Computed values

HSE12s gives the (101) surface plane of Sc5Co4Cu in P4/mmm (film 12.0 angstroms in thickness) a calculated band gap of 0.0 eV.